Calculated properties

Formula	Space group	Method	Result
WMo3Te2Se6	P3m1	r2SCAN+rVV10	calculated lowest direct bandgap 0.75 eV; calculated fundamental gap including spin–orbit effects 0.62 eV
cubic LaPdF6	Fm-3m, cubic	r2SCAN	ΔEf -2.85 eV atom⁻¹
triclinic CaAg6F12	P1, triclinic	r2SCAN	second-order elastic constant C44 9.4 GPa; second-order elastic constant C55 19.9 GPa; second-order elastic constant C66 7.1 GPa; second-order elastic constant C14 1.3 GPa; second-order elastic constant C15 7.9 GPa; second-order elastic constant C16 -4.9 GPa
PrNi	Cmcm	r2SCAN	reflectivity at 450 nm 59 %; reflectivity at 550 nm 60 %; reflectivity at 633 nm 58 %; reflectivity at 650 nm 59 %
tetragonal MgZrIn2	I4/mmm, tetragonal	r2SCAN	imaginary part of the interband dielectric function at 3 eV 18; imaginary part of the interband dielectric function at 5 eV 12
orthorhombic TlTaS3	Pnma, orthorhombic	r2SCAN	E(VB) − E(VB−1) 0.06 eV
monoclinic Ca2Ru2BP2	C2/m, monoclinic	r2SCAN	calculated energy gap 0.00 eV
tetragonal Li2TiIr2ZnGa2	P-4m2, tetragonal	r2SCAN	density of states at the Fermi energy 0.51 per eV per atom
trigonal GaIr2O6	P321, trigonal	r2SCAN	average QTAIM atomic volume of Ga 6.6 Å³; average QTAIM atomic volume of Ir 11.8 Å³; average QTAIM atomic volume of O 10.3 Å³
orthorhombic Fe2ZrGa	Pmma, orthorhombic	r2SCAN	gallium 4p occupation number per atom 2.5; centroid of the occupied Ga 4p PDOS (EF = 0) -3.05 eV
hexagonal KAmO2(CO3)	P63/mmc, hexagonal	HSE06	calculated energy gap 2.40 eV
monoclinic neptunium trisulfide (NpS3)	P21/m, monoclinic	r2SCAN+rVV10	second-order elastic constant C46 1.3 GPa